First-principles data

Task: estimate the RPBE on r2SCAN+rVV10 geometries result for a shorted capacitor of polar (Pca21) HfO2 (111) between Ru(0001) electrodes (6 cation planes thick, hcp Ru strained to fit the film, abrupt single-domain model, polarization counted from cubic fluorite, with 1 O added for each outermost cation at its top interface, polarized toward the top interface) (remark: not checked against measurements; includes any change in the interface's reconstruction).
Answer: formation energy of the O-rich interface from the stoichiometric one, referenced to O2 at 0 K without correction -2.16 eV per O added

Task: estimate the PBEsol with a finer k-mesh on r2SCAN+rVV10 geometries result for a shorted metal-ferroelectric-metal structure of Pca2_1 HfO2(001) with W(110) as top and bottom electrodes (8 cation planes thick, bcc W strained to fit the film, abrupt single-domain model, polarization counted from cubic fluorite, with 1 O added for each outermost cation at its top interface, polarized away from the top interface) (remark: not checked against measurements; includes any change in the interface's reconstruction).
Answer: formation energy of the O-rich interface from the stoichiometric one, referenced to O2 at 0 K without correction -3.89 eV per O added